Computed values

amorphous SiO2 with 4.1 OH per nm², band of the Si-O stretch of OH bonded to Si (mixed with the bend of OH bonded to Si; one mode per cell) at the reacting site after the step O-H* + Si(nPr)Cl3 → O-Si(nPr)Cl2* + HCl, 1.5 nm² cell
functional: rev-vdW-DF2
remark: one small patch, and a learned potential made the glass; the product may have lower forms
d_avg of the bonds involved in the stretching mode: 1.641 Å

β-Si₃N₄(0001) with NH₂ and NH coverages of 6.0 and 6.0 nm⁻², band of the C-C stretch of CH bonded to two C and Hf (mixed with the bend of CH bonded to two C and Hf; C-C stretch of CH3 bonded to C; the 3rd highest in wavenumber of 3 such; one mode per cell) at the reacting site after the step N-H* + Hf(MeCp)2Me(OMe) → N-Hf(MeCp)2(OMe)* + CH4, 1.5 nm² cell
functional: rev-vdW-DF2
remark: the product may have lower forms
d_avg of the bonds involved in the stretching mode: 1.421 Å

otherwise Cl-covered Si(001)-2×1, band of the antisymmetric As-Cl stretch of Cl bonded to As (one mode per cell) at the reacting site after the step AsCl3(g) → AsCl2* + Cl* (at the two atoms of one dimer (bare Si and bare Si)), 2.4 nm² cell
functional: GGA-PBEsol
remark: the product may have lower forms
d_avg of the bonds involved in the stretching mode: 2.184 Å

2×1 Si₀.₂₅Ge₀.₇₅(001) with an adlayer of hydrogen everywhere but the reacting site, band of the symmetric Si-H stretch of SiH3 bonded to Si (2 modes per cell) at the reacting site after the step Si2H6(g) → SiH3* + SiH3* (at the two atoms of one dimer (bare Si and bare Si)), 2.5 nm² cell
functional: GGA-PBEsol
remark: the product may have lower forms
d_avg of the bonds involved in the stretching mode: 1.501 Å

hydroxylated α-Al2O3(0001), with 15.3 bridging OH per nm², band of the O-H stretch of weakly hydrogen-bonded OH bonded to two Al (one mode per cell) at the reacting site after the step O-H* + O-HfCl3* → (O)2HfCl2* + HCl (earlier: HfCl4 binds at O-H and loses Cl as HCl), 1.4 nm² cell
functional: GGA-PBEsol
remark: the product may have lower forms
d_avg of the bonds involved in the stretching mode: 0.986 Å

OH/H-terminated Ge(100)-(2×1) (one of each per dimer, all OH on the same side of the dimer row), band of the O-H stretch of hydrogen-bonded OH bonded to Ge (one mode per cell) at the reacting site after the step O-H* + Hf(NMe2)4 → O-Hf(NMe2)3* + HNMe2, 1.3 nm² cell
functional: rev-vdW-DF2
remark: the product may have lower forms
d_avg of the bonds involved in the stretching mode: 1.004 Å

GaN(0001), with three F for every four top Ga atoms, band of the Ga-F stretch of F bonded to Ga (3 modes per cell), 1.0 nm² cell
functional: r2SCAN+rVV10
remark: the slab has an unscreened polarization field
d_avg of the bonds involved in the stretching mode: 1.776 Å
interatomic force constant along the bond axis, from the Cartesian Hessian: 20.9 eV/Å²

hydroxyl-terminated monoclinic HfO₂(1̄11) with 2.3 terminal and 2.3 bridged OH per nm², band of the Hf-O stretch of OH bonded to Hf (one mode per cell) at the reacting site before the step (O)2HfCl2* + H2O → (O)2HfCl(OH)* + HCl (earlier: HfCl4 binds at O-H and loses Cl as HCl, then the grafted group loses Cl as HCl to another O-H), 1.3 nm² cell
functional: GGA-PBEsol
d_avg of the bonds involved in the stretching mode: 2.006 Å